Relaxed structures from a DFT study of these cases:
- interstitial B in TiAlN2 (I41/amd)
- a neutral Al vacancy in TiAlN2 (I41/amd); reconstructed, with one Ti atom moved from its own site to a site of Al
- B trapped at a vacancy of Al in TiAlN2 (I41/amd)
- a neutral N vacancy in TiAlN2 (I41/amd)
- B trapped at a vacancy of N in TiAlN2 (I41/amd)
- a neutral Ti vacancy in TiAlN2 (I41/amd); reconstructed, with one Al atom moved from its own site to a site of Ti
- B trapped at a vacancy of Ti in TiAlN2 (I41/amd)
- B migration by the interstitial mechanism in TiAlN2 (I41/amd); on the way B takes a site of N and pushes that atom out

They can include metastable forms, forms that only their symmetry keeps from distorting, and reference structures, such as a clean host or a free molecule. Many lattices were held, and may come from another functional. Learned potentials proposed many of the starting structures, and made any amorphous part.

A supercell (32 Al, 1 B, 64 N and 31 Ti atoms), relaxed in r2SCAN:
128
Lattice="-8.3154 -8.3154 0 8.3154 -8.3154 0 0 8.3154 8.3222" pbc="T T T"
Al 2.054 -14.564 0.004
Ti 0.001 -12.449 0.007
Al -2.08 -10.405 0.002
Ti -4.135 -8.312 0.011
Ti -0.002 -8.316 0.005
Al 6.272 -6.257 0.047
Al -2.077 -6.236 0.001
Al 2.085 -6.242 0.004
Ti 0.019 -4.174 0
N 2.077 -12.474 0.107
N -2.071 -12.446 0.085
N -6.294 -8.316 0.082
N -2.078 -8.316 0.126
N 2.081 -8.314 0.09
Ti 4.142 -8.315 0.07
N 2.085 -4.163 0.102
N -2.07 -4.141 0.128
N 6.383 -8.352 0.194
B -1.491 -0.507 1.545
N -2.012 -1.863 1.938
N -2.077 -10.392 1.988
N 2.078 -10.403 1.976
N -6.26 -6.255 1.978
N -2.081 -6.251 1.978
N 2.074 -6.223 1.983
N 6.232 -6.081 1.989
N 2.086 -2.072 1.971
Al -2.108 -12.435 2.083
Ti -4.169 -10.378 2.076
Ti 0.012 -10.403 2.068
Ti 4.149 -10.307 2.071
Al -6.221 -8.304 2.051
Al -2.065 -8.32 2.091
Al 2.052 -8.295 2.095
Ti 4.214 -6.288 2.077
Ti -4.163 -6.249 2.072
Ti -0.001 -6.233 2.067
Ti 8.246 -6.171 2.103
Al -2.096 -4.253 2.088
Al 2.129 -4.203 2.082
Al -6.226 -4.148 2.082
Ti 0.08 -2.19 2.114
N -0.157 -0.041 2.078
N 0.017 -12.462 2.19
N -4.168 -8.312 2.187
N 0.003 -8.315 2.19
N 4.016 -8.301 2.182
N -0.012 -4.176 2.191
N -4.13 -4.137 2.177
N 4.144 -4.148 2.181
N -2.076 -4.145 4.039
N 2.029 -0.003 4.02
N -2.074 -8.31 4.065
N 2.047 -8.314 4.078
Ti 6.235 -6.268 4.093
N -6.231 -4.156 4.056
N 2.076 -4.16 4.062
N 6.237 -4.148 4.077
Ti 2.074 -2.079 4.145
Ti -2.079 -2.035 4.138
Al -4.077 0.011 4.12
Al -0.072 -0.007 4.143
Al -0.007 -12.451 4.168
Al 0.006 -8.316 4.175
Ti -2.087 -6.241 4.192
Ti 2.085 -6.243 4.186
Al -0.003 -4.177 4.177
Al 4.165 -4.161 4.158
Al -4.153 -4.146 4.15
Ti -6.221 -2.068 4.162
Ti 6.23 -2.07 4.191
N -2.079 0.01 4.198
Al 4.137 0.002 4.156
N -0.01 2.064 4.249
Ti 2.066 2.074 4.152
N -0.001 -10.383 4.272
N -4.169 -6.245 4.263
N 0 -6.245 4.275
N 4.161 -6.235 4.26
N -4.147 -2.069 4.258
N -0.006 -2.077 4.26
N 4.156 -2.068 4.265
N -4.151 -4.162 6.131
N -0.001 -4.167 6.147
N 4.159 -4.154 6.138
N -4.153 0.004 6.143
N 0.002 0 6.143
N 4.156 -0.002 6.145
N 0.004 4.159 6.139
Ti -2.112 -8.322 6.186
N 0.006 -8.315 6.204
Ti 2.144 -8.307 6.179
Ti -2.083 -4.164 6.239
Ti 2.084 -4.164 6.249
Ti 6.235 -4.149 6.247
Al -8.29 -2.074 6.249
Al -4.15 -2.079 6.237
Al 0.002 -2.074 6.238
Al 4.135 -2.072 6.244
Ti 2.07 0.006 6.23
Al -4.139 2.085 6.242
Al -0.012 2.072 6.235
Ti 2.087 4.149 6.242
Al -0.006 -6.241 6.258
N 2.089 -6.238 6.345
N -6.219 -2.078 6.33
N -2.077 -2.075 6.338
N 2.079 -2.079 6.344
N 6.237 -2.08 6.338
Ti -2.083 -0.003 6.298
N -2.078 2.083 6.347
N 2.08 2.077 6.344
Al 4.16 2.07 6.252
N -2.079 -6.251 6.369
Al 0.08 -8.303 8.209
N 0.007 -6.303 8.235
N -4.156 -2.078 8.218
N 0.002 -2.075 8.216
N 4.172 -2.074 8.222
N -4.155 2.084 8.223
N -0.002 2.077 8.217
N 4.176 2.069 8.229
N 0.027 6.29 8.22
Ti -4.152 -4.158 8.312
Ti 4.15 -4.157 8.321
Al -6.244 -2.066 8.306
Al 2.079 -2.073 8.321
Al -2.071 6.185 8.273

A supercell (32 Al, 1 B, 64 N and 31 Ti atoms), relaxed in r2SCAN:
128
Lattice="-8.3154 -8.3154 0 8.3154 -8.3154 0 0 8.3154 8.3222" pbc="T T T"
Ti -4.156 -12.461 0.005
Ti 4.14 -12.48 0.003
Al -2.078 -10.403 0.002
Ti -4.145 -8.318 0.006
Ti -0.007 -8.312 0.01
Al -6.267 -6.276 0.005
Al 6.252 -6.256 0.049
Al -2.083 -6.236 0.001
Al 2.092 -6.227 0.006
N 2.067 -12.485 0.102
N -2.077 -12.445 0.085
N -6.287 -8.317 0.069
N -2.08 -8.316 0.123
N 2.058 -8.32 0.106
N 2.079 -4.157 0.107
N -2.076 -4.149 0.121
Al 0.001 -0.005 0.101
N 6.243 -8.342 0.221
B 5.729 -8.83 1.55
N -2.12 -1.907 1.933
N -2.082 -10.394 1.988
N 2.071 -10.381 1.966
N 2.099 -6.262 1.977
N -6.231 -6.217 1.988
N -2.077 -6.245 1.978
N 6.249 -6.073 1.992
N 2.084 -2.099 1.98
Al -2.065 -12.434 2.084
Ti 4.091 -10.459 2.063
Ti 0.006 -10.39 2.081
Al -6.224 -8.294 2.077
Al -2.083 -8.321 2.092
Al 1.992 -8.302 2.066
N 4.41 -8.34 2.123
Ti -4.156 -6.231 2.072
Ti -0.006 -6.236 2.07
Ti 4.24 -6.213 2.071
Al -6.268 -4.195 2.082
Al -2.076 -4.229 2.085
Al 2.089 -4.161 2.082
Ti 4.143 -2.086 2.069
Ti 0.021 -2.04 2.13
N 0.149 0.007 2.124
Ti -0.055 2.065 2.129
N 0.018 -12.47 2.184
N -4.168 -8.314 2.18
N -0.014 -8.312 2.2
N -4.148 -4.167 2.185
N 4.145 -4.151 2.186
N -0.026 -4.132 2.179
N 2.124 -8.319 4.016
N -2.076 -4.145 4.04
N -2.082 -8.311 4.068
Ti 6.248 -6.27 4.096
N -6.234 -4.152 4.062
N 2.072 -4.165 4.057
N 6.244 -4.15 4.078
Ti 2.067 -2.075 4.14
Ti -2.065 -2.038 4.139
Al -4.058 -0.006 4.131
Al -0.043 0.009 4.121
N 2.087 0 4.074
Al -0.002 -12.457 4.169
Ti 2.087 -10.384 4.157
Al -0.014 -8.312 4.177
Ti 2.094 -6.251 4.17
N 4.172 -6.251 4.246
Ti -2.082 -6.238 4.187
Al -4.153 -4.153 4.165
Al -0.001 -4.172 4.163
Al 4.167 -4.157 4.16
N -4.144 -2.073 4.25
Ti 6.239 -2.072 4.19
N -2.053 0.008 4.205
Al 4.134 -0.003 4.156
Ti 2.08 2.077 4.164
N 0.001 -10.376 4.274
N 0.007 -6.253 4.271
N -4.16 -6.232 4.266
N -0.002 -2.071 4.265
N 4.158 -2.083 4.263
N 0.006 2.077 4.265
N -4.154 -4.154 6.138
N -0.004 -4.178 6.142
N 4.156 -4.171 6.133
N -4.154 -0.001 6.141
N 0.004 0.002 6.146
N 4.15 -0.002 6.12
N 0.003 4.173 6.146
N -0.006 -8.318 6.199
Ti 2.127 -8.309 6.187
Al -4.154 -6.216 6.247
Ti -2.068 -4.164 6.242
Ti 2.066 -4.182 6.244
Al -4.153 -2.084 6.237
Al 0.005 -2.058 6.237
Al 4.13 -2.109 6.233
Ti 6.188 -0.009 6.209
Al -4.139 2.082 6.237
Al -0.005 2.061 6.24
Ti -2.068 4.163 6.245
Ti 2.072 4.162 6.248
Al 0.023 -10.352 6.258
Al -0.01 -6.284 6.269
N 2.081 -6.246 6.342
N -6.23 -2.074 6.338
N -2.075 -2.075 6.338
N 2.069 -2.088 6.335
N 6.23 -2.084 6.341
Ti -2.077 -0.004 6.291
Ti 2.088 0.007 6.256
N -2.074 2.08 6.347
N 2.079 2.083 6.349
N -2.085 -6.251 6.369
N -4.159 -2.071 8.216
N -0.003 -2.085 8.217
N 4.134 -2.093 8.198
N -4.157 2.07 8.219
N -0.001 2.087 8.221
N 4.157 2.073 8.22
N -0.005 6.309 8.244
N -0.018 -6.325 8.253
Ti -0.005 -4.142 8.311
Al 2.062 -2.096 8.308
Al -6.257 -2.043 8.32
Ti 4.099 -0.014 8.254
Ti 0.016 4.135 8.318
Al -2.03 6.171 8.273

A supercell (32 Al, 1 B, 64 N and 31 Ti atoms), relaxed in r2SCAN:
128
Lattice="-8.3154 -8.3154 0 8.3154 -8.3154 0 0 8.3154 8.3222" pbc="T T T"
Ti -4.153 -12.473 0.001
Ti -0.008 -12.458 0.006
Al -6.187 -10.373 0
Al -2.08 -10.389 0.008
Al 2.051 -10.416 0.001
N 6.347 -8.478 0.018
Ti -4.141 -8.314 0.005
Al -8.237 -8.245 0.034
Al -2.094 -6.258 0.012
Al -6.229 -6.227 0.001
Al 2.073 -6.232 0
Ti -0.075 -4.176 0.004
Ti -4.107 -4.112 0.004
N -2.077 -12.468 0.115
N 2.065 -12.494 0.099
N -6.294 -8.323 0.079
N -2.082 -8.315 0.107
N 2.071 -8.301 0.102
N -2.089 -4.303 0.105
N 2.058 -4.13 0.095
N 6.244 -6.274 1.946
N -2.084 -10.389 1.989
N 2.073 -10.396 1.99
Ti 4.205 -10.397 2.011
N -2.082 -6.259 1.999
N -6.244 -6.236 1.981
N 2.083 -6.232 1.971
N 2.058 -2.08 1.957
Al -2.049 -0.078 2.049
Al 2.093 -12.462 2.075
Ti -0.007 -10.4 2.082
Al -2.07 -8.308 2.084
Al 2.07 -8.325 2.075
Ti -4.16 -6.242 2.079
Ti -0.006 -6.223 2.058
Ti 4.173 -6.25 2.063
Ti 8.309 -6.194 2.119
Al 2.078 -4.157 2.069
Al -2.096 -4.12 2.052
Al 6.224 -4.142 2.089
N -2.084 -2.098 2.109
Ti -0.05 -2.127 2.103
Ti 4.154 -2.077 2.091
N -0.003 -0.004 2.111
Al 2.056 -0.007 2.069
N -0.01 -12.473 2.192
N -4.178 -8.316 2.178
N 0.004 -8.314 2.185
N 4.187 -8.327 2.155
N -4.16 -4.16 2.18
N -0.006 -4.159 2.185
N 4.165 -4.163 2.185
N -2.077 -8.31 4.039
N 2.093 -8.312 4.043
Ti -6.24 -6.226 4.149
Ti 6.236 -6.245 4.136
N -6.241 -4.154 4.058
N -2.081 -4.16 4.069
N 2.083 -4.155 4.053
N 6.24 -4.15 4.074
Ti 2.079 -2.09 4.145
Al -4.132 -0.009 4.139
N -2.067 -0.003 4.055
Al -0.001 -0.002 4.146
N 2.064 -0.002 4.05
Ti -2.077 -10.373 4.179
Al 0.019 -8.294 4.154
Ti -2.089 -6.239 4.175
Ti 2.098 -6.231 4.165
Al -4.148 -4.152 4.156
Al -0.012 -4.181 4.165
Al 4.179 -4.15 4.169
Al 8.298 -4.149 4.172
Ti -6.228 -2.08 4.166
Ti -2.077 -2.084 4.195
Al 4.123 -0.003 4.152
N 0.009 -10.378 4.262
N -4.164 -6.236 4.264
N 0.006 -6.237 4.258
N 4.166 -6.237 4.259
N -4.155 -2.078 4.261
N -0.004 -2.077 4.256
N 4.163 -2.072 4.29
N -0.001 2.076 4.266
Ti -2.109 -8.248 6.131
N -4.165 -4.156 6.141
N 0.006 -4.171 6.146
N 4.166 -4.144 6.149
N -4.154 0 6.134
N -0.003 0.002 6.131
N 4.156 0.006 6.134
N 0.002 4.181 6.15
N 0.019 -8.291 6.165
Ti 2.125 -8.299 6.185
Al 0.02 -6.25 6.246
Ti 2.077 -4.159 6.234
Al -8.233 -2.067 6.199
Al -4.15 -2.084 6.244
Al 0.006 -2.076 6.241
Ti -2.078 0.003 6.246
Ti 2.068 -0.001 6.25
Al -4.145 2.092 6.247
Al -0.004 2.073 6.242
Al 4.138 2.083 6.247
Ti 2.079 4.155 6.241
N -2.078 -6.22 6.341
N 2.091 -6.233 6.336
Ti -2.078 -4.16 6.255
N 2.048 -2.078 6.324
Al 4.149 -2.075 6.29
N -2.078 2.081 6.332
N 2.077 2.081 6.345
Ti -2.072 4.153 6.323
N -6.234 -2.07 6.354
N -2.076 -2.08 6.361
N 6.272 -2.012 6.481
B 6.775 -1.504 7.802
N -0.011 -6.304 8.233
N -4.153 -2.075 8.219
N -0.002 -2.079 8.223
N 4.006 -2.084 8.227
N -4.177 2.069 8.223
N 0.01 2.076 8.216
N 4.181 2.06 8.214
N -0.15 6.375 8.182
Al -2.058 -6.199 8.308
Ti 4.119 -0.062 8.321
Ti 0.004 0.005 8.32
